According to DFT (LDA), MoCo<sub>5</sub>(10-10) (P-62m) (15.1 Å film) has a work function Φ of 4.4 eV.

At the DFT-r2SCAN level, Cu<sub>2</sub>Al<sub>5</sub>(101) (I4/mmm) (8.3 Å film) shows a theoretical band gap of 0.0 eV.

According to DFT (LDA), the (100) surface of YZnNiGe2 (I-4m2) (8.0 Å film) has an electronic DOS in a window of about ±0.2 eV centered on the Fermi energy of 0.538 states/eV per atom.

At the DFT-r2SCAN level, the W<sub>Nb</sub> defect in TaNbO<sub>5</sub> (C2/m) (1 in 4) shows a lattice constant a of 13.60 Å, a lattice constant b of 7.710 Å, a lattice parameter c of 3.829 Å, a mean dopant-site bond length (CN = 6) of 1.946 Å and a per-atom volume change ΔV/V<sub>0</sub> of -0.503 %.